Within r²SCAN+U, the (10-11) surface of Sr6Ni5O15 in R32 (ending in O over SrNi, from the bulk band edges) is found to have an electron affinity χ of 3.34 eV.